{"formula": "LaY2Bi2", "sg": "P4/mbm", "xc": "r²SCAN+rVV10", "calculated band gap [eV]": 0.00}
{"formula": "V6NiIr5", "sg": "P2/m", "xc": "r2SCAN", "PDOS(E_F) of vanadium 3d orbitals per eV per atom of V": 1.05, "PDOS(E_F) of nickel 3d orbitals per eV per atom of Ni": 0.42, "PDOS(E_F) of iridium 5d orbitals per eV per atom of Ir": 0.35}
{"formula": "Rb3NpSn2Te6", "sg": "C2/m", "xc": "r²SCAN+rVV10", "absolute value of the spin moment μ_S at the Np site (SOC included) [μB]": 3.13}
{"formula": "LaIrGe", "sg": "P63/mmc", "xc": "r2SCAN", "wavelength of the dip in R(λ) [nm]": 520, "R_min at the reflectivity dip [%]": 45}